Calculated properties

GaNiPtPd [P4/nmm, no. 129] by MACE-MPA-0 (machine-learned potential) (remark: without LO-TO splitting) → highest phonon wavenumber at q = 0 (without LO–TO splitting) 210 cm-1
Cu3Ta [P-6m2, no. 187] by DFT (PBEsol) (remark: without LO-TO splitting) → highest phonon wavenumber at q = 0 (without LO–TO splitting) 246 cm-1
TaCu3S3Te [R3m, no. 160] by MACE-MPA-0 (machine-learned potential) (remark: without LO-TO splitting) → highest phonon wavenumber at q = 0 (without LO–TO splitting) 395 cm-1
AlGa2NiPd2Ti3 [Amm2, no. 38] by SevenNet-0 (machine-learned potential) (remark: doubtful: it relaxed to a cell whose proportions differ from the given one's by over 8%; without LO-TO splitting) → highest phonon wavenumber at q = 0 (without LO–TO splitting) 289 cm-1
Cd2Pt2Mg3 [R-3m, no. 166] by hybrid DFT (HSE06) (remark: without LO-TO splitting) → highest phonon wavenumber at q = 0 (without LO–TO splitting) 308 cm-1
Rh8Fe2TaZrMg4 [I4/mmm, no. 139] by PET-OMat-S (machine-learned potential) (remark: without LO-TO splitting) → highest phonon wavenumber at q = 0 (without LO–TO splitting) 346 cm-1
C16H4I4N4 [P-1, no. 2] by rVV10 (remark: without LO-TO splitting) → highest phonon wavenumber at q = 0 (without LO–TO splitting) 3095 cm-1
Ag2BeGeTe4 [Ama2, no. 40] by PET-MAD-S 1.6 (machine-learned potential) (remark: without LO-TO splitting) → highest phonon wavenumber at q = 0 (without LO–TO splitting) 435 cm-1
AgIr7 [Fmm2, no. 42] by PET-OMat-S (machine-learned potential) (remark: without LO-TO splitting) → highest phonon wavenumber at q = 0 (without LO–TO splitting) 222 cm-1
C22F14 [C2/m, no. 12], at a pressure of 4 GPa by r2SCAN+D3(BJ) (remark: without LO-TO splitting) → highest phonon wavenumber at q = 0 (without LO–TO splitting) 2323 cm-1
Mn3Fe3Co2Pd2 [P4mm] by PET-OMat-S (machine-learned potential) (remark: without LO-TO splitting) → highest phonon wavenumber at q = 0 (without LO–TO splitting) 262 cm-1
C24H20O4 [P2_1/c, no. 14], at a pressure of 2 GPa by r2SCAN+D3(BJ) (remark: without LO-TO splitting) → highest phonon wavenumber at q = 0 (without LO–TO splitting) 3271 cm-1